{"compound": "monoclinic HfO2", "space_group": "P21/c", "system": "N on O's site next to Nb on Hf's site, charge -1, spin 1/2, on the O site with 4 Hf at a mean 2.20 Å, about C1 symmetry, nucleus: O with 3 Hf at 2.14 to 2.21 Å and 1 Nb at 2.19 Å, 2.19 Å from the atom with the most spin", "method": "PBEsol on HSE06 geometries", "isotropic hyperfine interaction with the oxygen-17 nucleus [MHz]": 1.39, "A_dip(¹⁷O) (A∥ = A_iso + 2A_dip) [MHz]": -4.50, "quadrupolar coupling constant χ of oxygen-17 [MHz]": -1.50, "spin density integrated over the atom's Voronoi cell [electrons]": 0.042}
{"compound": "pristine TiN(100)", "system": "O atom (in C3H7O; bonded to C, and to Ti of the surface) of the adsorbed product of the step Ti(OiPr)4 → Ti(OiPr)3* + OiPr*, surface concentration Γ = 0.86 nm⁻²", "method": "r2SCAN on r2SCAN+rVV10 geometries", "remark": "not fully relaxed in its magnetic state; the product may have lower forms", "ground-state partial charge on O from Bader analysis [e]": -1.21}